Computed values

Formula  Space group  System  Functional  Remark  Result
ordered Hf0.5Zr0.5O2  Pc  C-for-O substitution, on the O site with 1 Hf + 2 Zr neighbours at a mean 2.11 Å, net spin 1 μB at charge +1 and 0 μB at charge 0, in a metastable form at charge +1  DD-r2SCAN  one charge is never the lowest (negative U); such values missed their lab check  PL FWHM (0 K, electron capture, initial charge +1) 0.51 eV
Si  -  complex of a Cu interstitial and substitutional Ge, net spin 0 μB at charge +1 and 1 μB at charge 0  DFT-r2SCAN  depends on the cell's size; such values missed their lab check  PL FWHM (0 K, electron capture, initial charge +1) 0.04 eV; emission bandwidth at 0 K for hole capture by a center of charge 0 0.04 eV
monoclinic ZrO2  -  Au-for-Zr substitution, net spin 0 μB at charge -1 and 1 μB at charge -2  DFT-r2SCAN  the host also self-traps holes; such values missed their lab check  emission bandwidth at 0 K for hole capture by a center of charge -2 0.55 eV
4H-SiC  P6_3mc  complex of an O interstitial and a Si-site vacancy, on the quasi-cubic site of Si, net spin 1 μB at charge -1 and 0 μB at charge -2, in a metastable form at charge -1  HISS  the same atoms are lower as another defect; such values missed their lab check  emission bandwidth at 0 K for hole capture by a center of charge -2 0.47 eV
baddeleyite-type HfO2  -  complex of a La-for-Hf substitution and a C-for-O substitution, on the O site with 4 Hf neighbours at a mean 2.20 Å, net spin 1 μB at charge 0 and 0 μB at charge -1  DFT-HSE06  such values missed their lab check  PL FWHM (0 K, electron capture, initial charge 0) 0.51 eV
α-quartz SiO2  -  complex of a P-for-Si substitution and a C-for-O substitution, net spin 2 μB at charge +1 and 1 μB at charge 0  DFT-HSE06  such values missed their lab check  PL FWHM (0 K, electron capture, initial charge +1) 0.72 eV; emission bandwidth at 0 K for hole capture by a center of charge 0 0.70 eV